The reaction AsH3(g) → AsH2* + H* (dissociative adsorption) at the two atoms of one dimer (bare Si and bare Si) on clean Ge(001)-2×1, with its top layer of Si (2.56 nm² cell) was studied in r2SCAN+rVV10 (remark: not checked against measurements), where its reactant adsorption energy (negative if bound) equals -0.98 eV and its E_rxn (product vs. separated reactants) equals -2.55 eV.
The reaction H2O(g) → OH* + H* (dissociative adsorption; OH goes to the In atom and H to the P atom) at the two atoms of one dimer (bare In and bare P) on bare InP(001)(2×4) mixed-dimer surface (2.77 nm² cell) was studied in r2SCAN+rVV10 (remark: not checked against measurements), where its reactant adsorption energy (negative if bound) equals -0.63 eV and its E_rxn (product vs. separated reactants) equals -0.48 eV.
Within rev-vdW-DF2//r2SCAN+rVV10, the etch step (*Si)2(*SiH)Si(OH) + HBr(g) → (*Si)2SiBr(OH) + *SiH2 (HBr breaking the Si-Si dimer bond) on Si(100)-(2×1), with one OH and one H on each dimer, and every OH on the same side of the row (1.18 nm² cell) (remark: not checked against measurements) is found to have a reactant adsorption energy before reaction (negative means binding) of -0.48 eV and a product energy with respect to the separated reactants of -0.93 eV.
The reaction H(g) + CH3* → CH2* + H2(g) (abstraction by a radical) at a surface Si atom on otherwise H-covered 4H-SiC(11-20) (a neighbouring C bears H, 1.07 nm² cell) was studied in HSE06-D3(BJ)//r2SCAN+rVV10 (remark: not checked against measurements), where its reactant adsorption energy (negative if bound) equals -0.01 eV and its reaction energy with both reactants and products at infinite separation equals -0.07 eV.